Crystal, Case, Theory, Remark, on-site spring constant k_min of carbon in the most compliant direction [eV/Å²], C self-force constant in the principal direction of intermediate stiffness [eV/Å²], on-site IFC of C (stiffest axis) [eV/Å²]
indium phosphide, "carbon at an interstitial site, in the q = +2 charge state", HSE06, "from a small supercell, whose images affect the defect strongly", 1.9, 1.9, 56.7